a-InGaZnO$_{4}$ (cooling rate 3 K/ps), In atom (bonded to 5 O; 2.65 Å from the defect) at interstitial H (charge -1; as a hydroxyl; nearest metals Ga at 2.4 Å, In at 2.7 Å, Ga at 2.7 Å, In at 2.9 Å and Ga at 3.2 Å) by r2SCAN (remark: such values missed their lab check, which had only other elements; a learned potential made the glass; it may ionize in a larger cell; metals trap two of the electrons, and in HSE06 such forms are almost never as stable as charge +1) -> quadrupole coupling C_Q of ¹¹⁵In 182 MHz, field-gradient asymmetry η 0.78